DFT results

formula; system; theory; remark; binding energy (positive if bound) relative to 2 separate atoms of interstitial H 7.2 Å into the Ge (Fermi level at the VBM of Ge) [eV]; binding energy (positive if bound) relative to 2 separate atoms of interstitial H 7.2 Å into the Ge (Fermi level at mid-gap of Ge) [eV]; binding energy (positive if bound) relative to 2 separate atoms of interstitial H 7.2 Å into the Ge (Fermi level at the CBM of Ge) [eV]
a regular Ge-Ge bond with added 2 H near the interface of nitrided GeO2 on Ge(001); 1.1 Å into the Ge from interface 2; r2SCAN; "one site in one model; not checked against measurements"; 2.15; 2.41; 2.33